Task: estimate the DFT-LDA result for a 5-layer stack of WS2 in AbA BcB CaC AbA CaC stacking (sites lettered from the bottom, anions in capitals) (remark: not checked against measurements).
Answer: mean electrostatic potential at layer 2's atoms minus layer 1's (from the bottom) -66.8 mV, mean electrostatic potential at layer 3's atoms minus layer 2's (from the bottom) -78.6 mV, mean electrostatic potential at layer 4's atoms minus layer 3's (from the bottom) -77.2 mV and mean electrostatic potential at layer 5's atoms minus layer 4's (from the bottom) 65.5 mV

Task: estimate the rev-vdW-DF2 with spin-orbit coupling result for 4-layer MoS2 with AbA BcB CaC AcA stacking (anion positions in capital letters, lowest atomic plane first) (remark: not checked against measurements).
Answer: mean electrostatic potential at layer 2's atoms minus layer 1's (from the bottom) -52.8 mV, mean electrostatic potential at layer 3's atoms minus layer 2's (from the bottom) -63.2 mV and mean electrostatic potential at layer 4's atoms minus layer 3's (from the bottom) -10.3 mV

Q: What does DFT-LDA give for a stack of α-In2Se3 (fourfold side up), α-In2Se3 (fourfold side down) and α-In2Se3 (fourfold side down) (bottom to top) in AcBbA BcCaB CaAbC stacking (sites lettered from the bottom, anions in capitals) (remark: not checked against measurements; rough, as the gap is nearly or fully closed)?
A: The mean electrostatic potential at layer 2's atoms minus layer 1's (from the bottom) is 144.6 mV and the mean electrostatic potential at layer 3's atoms minus layer 2's (from the bottom) is -898.2 mV.

Q: What does rev-vdW-DF2 give for a 4-layer stack of InSe in AbbA CaaC BccB CbbC stacking (anion positions in capital letters, lowest atomic plane first) (remark: not checked against measurements)?
A: The mean electrostatic potential at layer 2's atoms minus layer 1's (from the bottom) is 28.1 mV, the mean electrostatic potential at layer 3's atoms minus layer 2's (from the bottom) is 5.3 mV and the mean electrostatic potential at layer 4's atoms minus layer 3's (from the bottom) is -23.6 mV.

Task: estimate the r2SCAN+rVV10 result for few-layer MoSe2 (N = 3) with AbA CaC AcA stacking order (anion positions in capital letters, lowest atomic plane first) (remark: not checked against measurements).
Answer: mean electrostatic potential at layer 2's atoms minus layer 1's (from the bottom) 54.6 mV, electron transfer upward from layer 1 to layer 2 -1.59 ×10¹² cm⁻², mean electrostatic potential at layer 3's atoms minus layer 2's (from the bottom) -6.7 mV and electron transfer upward from layer 2 to layer 3 0.10 ×10¹² cm⁻²

Q: What does r2SCAN+rVV10 give for a 5-layer stack of WSe2 in AbA BcB CaC AbA CaC stacking (sites lettered from the bottom, anions in capitals) (remark: not checked against measurements)?
A: The mean electrostatic potential at layer 2's atoms minus layer 1's (from the bottom) is -40.2 mV, the electron transfer upward from layer 1 to layer 2 is 1.34 ×10¹² cm⁻², the mean electrostatic potential at layer 3's atoms minus layer 2's (from the bottom) is -48.6 mV, the electron transfer upward from layer 2 to layer 3 is 1.44 ×10¹² cm⁻², the mean electrostatic potential at layer 4's atoms minus layer 3's (from the bottom) is -47.7 mV and the electron transfer upward from layer 3 to layer 4 is 1.46 ×10¹² cm⁻².

Q: What does r2SCAN+rVV10 give for a 3-layer stack of WSi2N4 in AbBcBbA BcCaCcB AbBcBbA stacking (sites lettered from the bottom, anions in capitals) (remark: not checked against measurements)?
A: The mean electrostatic potential at layer 2's atoms minus layer 1's (from the bottom) is 132.3 mV, the electron transfer upward from layer 1 to layer 2 is -2.70 ×10¹² cm⁻², the mean electrostatic potential at layer 3's atoms minus layer 2's (from the bottom) is -132.3 mV and the electron transfer upward from layer 2 to layer 3 is 2.70 ×10¹² cm⁻².

Task: estimate the HSE06 on r2SCAN+rVV10 geometries result for a 5-layer stack of BN in Ab Ca Ab Ca Ab stacking (sites lettered from the bottom, anions in capitals) (remark: not checked against measurements).
Answer: mean electrostatic potential at layer 2's atoms minus layer 1's (from the bottom) -87.8 mV, mean electrostatic potential at layer 3's atoms minus layer 2's (from the bottom) 111.1 mV, mean electrostatic potential at layer 4's atoms minus layer 3's (from the bottom) -111.1 mV and mean electrostatic potential at layer 5's atoms minus layer 4's (from the bottom) 87.8 mV

Q: What does HSE06 on r2SCAN+rVV10 geometries give for a 4-layer stack of H-MoTe2 in AbA BcB CaC BcB stacking (anion positions in capital letters, lowest atomic plane first) (remark: not checked against measurements)?
A: The mean electrostatic potential at layer 2's atoms minus layer 1's (from the bottom) is -43.5 mV, the mean electrostatic potential at layer 3's atoms minus layer 2's (from the bottom) is -50.5 mV and the mean electrostatic potential at layer 4's atoms minus layer 3's (from the bottom) is 40.9 mV.

Task: estimate the HSE06 on r2SCAN+rVV10 geometries result for a stack of α-In2Se3-type In2S3 (fourfold side down), α-In2Se3-type In2S3 (fourfold side up) and α-In2Se3-type In2S3 (fourfold side down) (bottom to top) in AbBcA BcAaB AbBcA stacking (anion positions in capital letters, lowest atomic plane first) (remark: not checked against measurements).
Answer: mean electrostatic potential at layer 2's atoms minus layer 1's (from the bottom) 8.8 mV and mean electrostatic potential at layer 3's atoms minus layer 2's (from the bottom) -8.5 mV

Q: What does r2SCAN+rVV10 give for a stack of α-In2Se3-type Ga2Se3 (fourfold side up), α-In2Se3-type Ga2Se3 (fourfold side down) and α-In2Se3-type Ga2Se3 (fourfold side down) (bottom to top) in AcBbA BcCaB CaAbC stacking (anion positions in capital letters, lowest atomic plane first) (remark: not checked against measurements; rough, as the gap is nearly or fully closed)?
A: The mean electrostatic potential at layer 2's atoms minus layer 1's (from the bottom) is 9.3 mV, the electron transfer upward from layer 1 to layer 2 is 0.18 ×10¹² cm⁻², the mean electrostatic potential at layer 3's atoms minus layer 2's (from the bottom) is -1175.2 mV and the electron transfer upward from layer 2 to layer 3 is -2.73 ×10¹² cm⁻².